Computed values

Formula	System	Theory	Remark	Result
gas-phase ligand-exchange reaction Si(OCH₃)₄ + AlCl₃ → SiCl(OCH₃)₃ + Al(CH₃O)Cl₂	-	r2SCAN-D4//ωB97X-D3(BJ)	not checked against measurements	ΔH_rxn at 298 K 24.5 kJ mol⁻¹
CoCl₂ + SiH₂Cl₂ → Co(SiH₂Cl)Cl₃ (gas phase, oxidative addition)	-	ωB97M-V//ωB97X-D3(BJ)	this method missed its lab check on transition metals' reaction enthalpies; a species has a lower, rearranged form; a species is a high-lying sextet, not what would really form	ΔH_rxn at 298 K 297.3 kJ mol⁻¹; Gibbs free energy of the products relative to the reactants at 100 °C and 1 bar 341.7 kJ mol⁻¹; Gibbs free energy of the products relative to the reactants at 200 °C and 1 bar 354.7 kJ mol⁻¹; Gibbs free energy of the products relative to the reactants at 300 °C and 1 bar 367.6 kJ mol⁻¹; Gibbs free energy of the products relative to the reactants at 400 °C and 1 bar 380.5 kJ mol⁻¹
the gas-phase reaction MoH2Cp2 + Si(NH2)(OSiH3)3 → MoH2(NH2)Cp + Si(OSiH3)3(cyclo[CHCHCHCHCH])	second reactant: a molecular model of an amino group on oxide; surface modeled: silicon oxynitride	ωB97M-V//ωB97X-D3(BJ)	not checked against measurements	ΔH_rxn at 298 K 252.8 kJ mol⁻¹; Gibbs free energy of the products relative to the reactants at 100 °C and 1 bar 244.1 kJ mol⁻¹; Gibbs free energy of the products relative to the reactants at 200 °C and 1 bar 241.4 kJ mol⁻¹; Gibbs free energy of the products relative to the reactants at 300 °C and 1 bar 238.6 kJ mol⁻¹; Gibbs free energy of the products relative to the reactants at 400 °C and 1 bar 235.6 kJ mol⁻¹
gas-phase ligand-exchange reaction Ta(CH₃)₃Cl₂ + Zn(C₂H₅)₂ → Ta(C₂H₅)(CH₃)₃Cl + Zn(C₂H₅)Cl	-	r2SCAN-D4//ωB97X-D3(BJ)	not checked against measurements	ΔH_rxn at 298 K 29.9 kJ mol⁻¹